First-principles data

Task: estimate the r²SCAN+D3(BJ) result for the (11-20) surface of ScY2AlO6 (space group P-6m2) (3.5 Å film).
Answer: valence band maximum below the vacuum level 6.11 eV